With AMSET without the carriers' screening of phonons (r2SCAN's bands fitted to HSE06's, with spin-orbit coupling), we obtain for chalcopyrite-ordered GaInAs2 (temperature: 300, bands: hse06, carriers: holes, doping: 19) a polar optical phonon scattering rate of holes in the pure crystal at room temperature of 14.7 per ps and an AMSET thermopower at room temperature for 10¹⁹ cm⁻³ hole doping of 246 uV/K.